{"compound": "tetragonal BTO", "space_group": "P4mm", "method": "G0W0@r2SCAN, with spin-orbit coupling where it matters, averaged at 300 K, over all directions", "mean electron mass by G0W0 [mₑ]": 0.719}
{"compound": "MgGa₂Se₂S₂", "space_group": "R3̄m", "system": "start: r²SCAN, carriers: electrons", "method": "G0W0@r2SCAN, with spin-orbit coupling where it matters, averaged at 300 K, over all directions", "mean electron mass by G0W0 [mₑ]": 0.18}
{"compound": "wurtzite-kesterite Ag₂ZnSiS₄", "method": "G0W0@r2SCAN, with spin-orbit coupling where it matters, averaged at 300 K, over all directions", "mean electron mass by G0W0 [mₑ]": 0.216}
{"compound": "AgIn2AsS2", "space_group": "Cc", "system": "start: r²SCAN, carriers: electrons", "method": "G0W0@r2SCAN, with spin-orbit coupling where it matters, averaged at 300 K, over all directions", "mean electron mass by G0W0 [mₑ]": 0.111}
{"compound": "Ag2CdSiS4", "space_group": "Pna21", "method": "G0W0@r2SCAN, with spin-orbit coupling where it matters, averaged at 300 K, over all directions", "mean electron mass by G0W0 [mₑ]": 0.223}
{"compound": "barium yttrium oxide", "space_group": "Pnma", "system": "start: r²SCAN, carriers: electrons", "method": "G0W0@r2SCAN, with spin-orbit coupling where it matters, averaged at 300 K, over all directions", "mean electron mass by G0W0 [mₑ]": 0.65}
{"compound": "BaZrN₂", "space_group": "P4/nmm", "system": "start: r²SCAN, carriers: electrons", "method": "G0W0@r2SCAN, with spin-orbit coupling where it matters, averaged at 300 K, over all directions", "mean electron mass by G0W0 [mₑ]": 0.34}
{"compound": "BiInTe", "space_group": "Pnma", "method": "G0W0@r2SCAN, with spin-orbit coupling where it matters, averaged at 300 K, over all directions", "mean electron mass by G0W0 [mₑ]": 0.198}